[r²SCAN] Ge (Fd-3m), ordered alloy with B on 1 of 16 Ge sites, neutral Ge15B cell of symmetry F-43m, in shear on (111) along [11-2], other stresses relaxed: length of the most stretched Ge–Ge bond at 17.5% shear strain = 2.559 Å, length of the most stretched Ge–Ge bond at 21% shear strain = 2.580 Å, length of the most stretched Ge–Ge bond at 24.5% shear strain = 2.606 Å, length of the most stretched Ge–Ge bond at 26% shear strain = 2.619 Å, length of the most stretched Ge–Ge bond at 28% shear strain = 2.637 Å, length of the most stretched Ge–Ge bond at 31.5% shear strain = 2.673 Å